With scalar-relativistic CCSD(T), we obtain for the isolated neutral Ar–Te diatomic system (lowest electronic state found, head-on collision, by centre-of-mass energy) (remark: not checked against measurements) a r_min at 1000 eV of 0.599 angstrom and a r_min at 3000 eV of 0.4034 angstrom.

With scalar-relativistic r²SCAN, we obtain for the isolated neutral Si–Ag diatomic system (lowest electronic state found, head-on collision, by centre-of-mass energy) (remark: not checked against measurements) a r_min at 1000 eV of 0.535 angstrom and a r_min at 3000 eV of 0.3639 angstrom.

Calculations on the isolated neutral Ar–Rh diatomic system (lowest electronic state found, head-on collision, by centre-of-mass energy) with scalar-relativistic r²SCAN (remark: not checked against measurements) yield a r_min at 1000 eV of 0.567 angstrom and a r_min at 3000 eV of 0.3874 angstrom.

With scalar-relativistic r²SCAN, we obtain for the isolated neutral Ir–Hg diatomic system (lowest electronic state found, head-on collision, by centre-of-mass energy) (remark: not checked against measurements; lacks spin-orbit coupling, which matters here) a r_min at 1 eV of 2.154 angstrom, a r_min at 3 eV of 2.019 angstrom, a r_min at 10 eV of 1.803 angstrom, a r_min at 30 eV of 1.563 angstrom and a r_min at 100 eV of 1.284 angstrom.

With scalar-relativistic LDA, we obtain for the isolated neutral As–Lu diatomic system (lowest electronic state found, head-on collision, by centre-of-mass energy) (remark: not checked against measurements) a r_min at 1000 eV of 0.664 angstrom and a r_min at 3000 eV of 0.4874 angstrom.

Calculations on the isolated neutral H–As diatomic system (lowest electronic state found, head-on collision, by centre-of-mass energy) with scalar-relativistic ωB97M-V (remark: not checked against measurements) yield a r_min at 1000 eV of 0.1667 angstrom and a r_min at 3000 eV of 0.0858 angstrom.

Calculations on the isolated neutral Fe–Ga diatomic system (lowest electronic state found, head-on collision, by centre-of-mass energy) with scalar-relativistic Hartree-Fock (remark: not checked against measurements) yield a r_min at 1 eV of 2.163 angstrom, a r_min at 3 eV of 1.907 angstrom, a r_min at 10 eV of 1.568 angstrom, a r_min at 30 eV of 1.282 angstrom, a r_min at 100 eV of 1.001 angstrom and a r_min at 300 eV of 0.763 angstrom.

Calculations on the isolated neutral Sc–Ba diatomic system (lowest electronic state found, head-on collision, by centre-of-mass energy) with scalar-relativistic MP2 (remark: not checked against measurements; less sure, as one determinant describes the pair poorly) yield a r_min at 3 eV of 2.173 angstrom.

Calculations on the isolated neutral Tc–Pd diatomic system (lowest electronic state found, head-on collision, by centre-of-mass energy) with scalar-relativistic ωB97M-V (remark: not checked against measurements) yield a r_min at 1000 eV of 0.691 angstrom and a r_min at 3000 eV of 0.491 angstrom.

With scalar-relativistic CCSD(T), we obtain for the isolated neutral F–Ni diatomic system (lowest electronic state found, head-on collision, by centre-of-mass energy) (remark: not checked against measurements) a r_min at 1 eV of 1.299 angstrom, a r_min at 3 eV of 1.253 angstrom, a r_min at 10 eV of 1.147 angstrom, a r_min at 30 eV of 0.992 angstrom, a r_min at 100 eV of 0.772 angstrom and a r_min at 300 eV of 0.572 angstrom.

With scalar-relativistic r²SCAN, we obtain for the isolated neutral K–Mo diatomic system (lowest electronic state found, head-on collision, by centre-of-mass energy) (remark: not checked against measurements) a r_min at 1 eV of 2.325 angstrom, a r_min at 3 eV of 2.006 angstrom, a r_min at 10 eV of 1.652 angstrom, a r_min at 30 eV of 1.356 angstrom, a r_min at 100 eV of 1.052 angstrom and a r_min at 300 eV of 0.810 angstrom.

Calculations on the isolated neutral C–Tl diatomic system (lowest electronic state found, head-on collision, by centre-of-mass energy) with scalar-relativistic CCSD(T) (remark: not checked against measurements; lacks spin-orbit coupling, which matters here) yield a r_min at 1 eV of 1.652 angstrom, a r_min at 3 eV of 1.550 angstrom, a r_min at 10 eV of 1.364 angstrom, a r_min at 30 eV of 1.145 angstrom and a r_min at 100 eV of 0.888 angstrom.